hexagonal Ni₂Mo₃O₈ (space group No. 186), +2% uniaxial strain along [0001]
functional: GGA-PBEsol
remark: doubtful: a label or description may not fit the structure that was computed
magnetic moment per atom: 0.3 μB/atom

MoIr2Co (space group Amm2)
functional: LDA
magnetic moment per atom: 0.1 μB/atom

tetragonal CuFeBi (space group No. 129), +1.6% uniaxial strain along [001], other dimensions held
functional: vdW-DF-C09
magnetic moment per atom: 0.8 μB/atom

MnBiO4 (space group I41/amd), spins parallel
functional: LDA
magnetic moment per atom: 0.3 μB/atom

hexagonal Co₂Au₂CuSb (space group No. 187)
functional: r²SCAN
magnetic moment per atom: 0.5 μB/atom

NbMoNi2Co4 (space group Cmmm)
functional: OFR2
magnetic moment per atom: 0.1 μB/atom

trigonal Cs₂MoI₃Br₃ (space group No. 164)
functional: r²SCAN
magnetic moment per atom: 0.2 μB/atom

tetragonal Hf₂FeAl (space group No. 123)
functional: PBEsol+SOC
magnetic moment per atom: 0.2 μB/atom

trigonal CsMnFeO₆ (space group No. 163)
functional: MS0
remark: not the ground state
magnetic moment per atom: 0.4 μB/atom

BaTi2AlO6 (space group Cm), +2% uniaxial strain along [001]
functional: TM
magnetic moment per atom: 0.1 μB/atom

spinel Ni₂GeO₄
functional: DD-r2SCANH
magnetic moment per atom: 0.6 μB/atom

orthorhombic CoRuAgCu (space group No. 25)
functional: HSE12s
remark: doubtful: it relaxed to a cell whose proportions differ from the given one's by over 8%
magnetic moment per atom: 1.1 μB/atom

rhombohedral La₂VNiO₆ (space group No. 148)
functional: r²SCAN
remark: not the ground state
magnetic moment per atom: 0.3 μB/atom

tetragonal MnFeSe₂ (space group No. 115)
functional: r2SCAN+D3(BJ)
magnetic moment per atom: 1.0 μB/atom

hexagonal Mn₃Pb (space group No. 194), at 2 GPa
functional: PBEsol+SOC
magnetic moment per atom: 2.6 μB/atom

CuCr2Te4 (space group Fd-3m), spins up-up-down-down
functional: LDA
magnetic moment per atom: 0.0 μB/atom
experiment: CuCr2Te4 (normal spinel, Fd-3m): saturation moment per atom 0.704 μB

IrCo2PtAl4 (space group R-3m)
functional: GGA-PBEsol
magnetic moment per atom: 0.2 μB/atom

β-O (space group R-3m), at 1.5 GPa
functional: TPSS
magnetic moment per atom: 1.0 μB/atom

monoclinic FeAg₂CuO₄ (space group No. 10)
functional: r2SCAN-L
magnetic moment per atom: 0.2 μB/atom

orthorhombic Fe₃Ni (space group No. 65)
functional: SCAN
magnetic moment per atom: 2.1 μB/atom

Cs2RuI6 (space group Fm-3m), on the lattice of Rb2RuI6
functional: SCAN+rVV10
magnetic moment per atom: 0.2 μB/atom

CrN (space group I4/mmm)
functional: r2SCAN+SOC
magnetic moment per atom: 0.0 μB/atom

Ni5Si (space group Cmmm), spins ferromagnetic
functional: LDA (VWN)
magnetic moment per atom: 0.0 μB/atom

orthorhombic Ru₂IrCo₃Ni₂ (space group No. 47)
functional: r2SCAN+rVV10
magnetic moment per atom: 1.1 μB/atom